Computed values

- PKU-5 (Al4B6O15): HSE06 calculated smallest direct gap 7.94 eV
- triclinic Hf₃TiO₈ in No. 2: HSE06 calculated smallest direct gap 4.66 eV
- hexagonal Al₅Nb₃O₁₂ in No. 176: r²SCAN calculated smallest direct gap 1.67 eV, calculated band gap including spin-orbit coupling 1.55 eV
- orthorhombic Be₆SiO₈ in No. 36: HSE06 calculated smallest direct gap 8.65 eV
- rhombohedral Mg₇Si₂Bi₂ in No. 166: HSE06 calculated smallest direct gap 1.34 eV
- KI in Fm-3m: HSE06 calculated smallest direct gap 5.03 eV [observed: band gap = 6.3 eV]
- monoclinic IrSiS in No. 14: HSE06 calculated smallest direct gap 1.97 eV, calculated band gap including spin-orbit coupling 1.78 eV
- calcium-ferrite-type CaGa₂O₄: PBE0 calculated smallest direct gap 5.91 eV, calculated band gap including spin-orbit coupling 5.82 eV, density 5.63 g/cm^3, energy relative to the most stable decomposition products 42 meV per atom